r2SCAN gives a P_i center in Ti2SiC (space group P63/mmc) an excess volume of the cell with one added P atom over the pristine cell of 9.5 Å3 and a Δμ_tot of the cell upon incorporation of a single P atom of 0.00 μB.

r2SCAN+rVV10 predicts that scandium tin oxide (Sc6Sn2O) (space group P-3m1) has a volume per atom of 19.7 Å³/atom.

r2SCAN gives Mn2Fe3Al4 intermetallic (space group P-3m1) a ρ_calc of 5.44 g/cm^3, an E_hull (compound itself excluded from the hull) of 49 meV/atom, a cohesive energy per atom of 4.10 eV/atom and a N(E_F) of 0.50 per eV per atom.

r2SCAN gives Sm2GaTe (space group Cmcm) (remark: 4f moments left out; the magnetic order is undecided) a maximum local magnetic moment of 0.09 μB, a μ_0M of 0.04 T, a spin polarization ratio at the Fermi energy (absolute value) of 8 % and an energy by which FM order is favored over the best competing order of 1 meV per magnetic atom.